Computed values

We ran TPSS on SrRhNiSb2 [No. 129] and found that its computed bandgap is 0.0 eV.
When AgInSeS [No. 160] (1 + 1 superlattice) is calculated with HSE06, the volume is 21 Å3/atom.
We ran LDA on Ag2Zn2InGa [No. 6] and found that its DOS within ~0.4 eV of EF is 0.297 states/eV per atom.
We ran r2SCAN on Rb2MnBr4 [I4/mmm] (remark: not the ground state) and found that its total magnetic moment per atom is 0.7 μB per atom.